Computed values

r2SCAN+rVV10 gives monoclinic Zn2(Se2O4)(SeO3) (Cm) a V/N of 16.5 Å³ per atom.

r2SCAN+rVV10 predicts that trigonal Li4ZnSi3 (lithium zinc silicide) (P3m1) has a mass density of 2.41 g/cc, a cohesive energy of 2.98 eV/atom and a Fermi-level density of states of 0.207 per eV per atom.

r2SCAN predicts that ferroelectric sodium nitrite has a dh of 1.9 pC/N, a minimum principal converse piezoelectric coefficient d with the field along the polar axis of -0.8 pC/N, a highest piezoelectric charge constant in shear of 22.1 pC/N and a largest squared coupling factor of the thickness-shear mode of 6.6 %.

isotropic Eliashberg theory in PBEsol predicts that cubic NbOs3 intermetallic (Pm-3m) has a Tc (isotropic Migdal–Eliashberg) of 8.1 K.